First-principles data

We ran GGA-PBEsol on Ta2LiNaO6 (R3, No. 146) and found that its elastic-constant Debye temperature TD is 496.4 K. When Ga6NP5 (C222) is calculated with GFN1-xTB (tight binding), the elastic-constant Debye temperature TD is 381.6 K. We ran GGA-PBEsol on WIrO5 (Amm2, No. 38) and found that its elastic-constant Debye temperature TD is 467.7 K. When TaPbAsO6 (P312, No. 149) is calculated with r²SCAN, the elastic-constant Debye temperature TD is 357.0 K. We ran vdW-DF-cx on NiTlSb2 (P-4m2, No. 115) (cell parameters taken from TlAlSb2) and found that its elastic-constant Debye temperature TD is 105.8 K. We ran PET-OMat-S (machine-learned potential) on Ga3As2Sb (Imm2) and found that its elastic-constant Debye temperature TD is 290.7 K. We ran GGA-PBE on 2H-silicon and found that its elastic-constant Debye temperature TD is 626.8 K. Measurements on Si (diamond, Fd-3m) find a Debye temperature of 650 K (0 K). When wurtzite gallium(III) phosphide (P63mc, No. 186) is calculated with GGA-PBEsol, the elastic-constant Debye temperature TD is 421.6 K. In the lab, GaP (sphalerite, F-43m) shows a Debye temperature of 446 K. We ran PET-OMat-S (machine-learned potential) on iron disilicide (Fm-3m, No. 225) and found that its elastic-constant Debye temperature TD is 456.7 K. As measured, FeSi2 (Cmce) has a Debye temperature of 613 K (calorimetric). When InGaPAs (I212121) is calculated with SevenNet-0 (machine-learned potential), the elastic-constant Debye temperature TD is 259.9 K. When face-centered cubic ruthenium metal is calculated with GFN1-xTB (tight binding), the elastic-constant Debye temperature TD is 481.4 K. As measured, Ru (A3, P63/mmc) has a Debye temperature of 580 K. We ran GGA-PBE on MnSnO4 (Cmmm) and found that its elastic-constant Debye temperature TD is 571.1 K.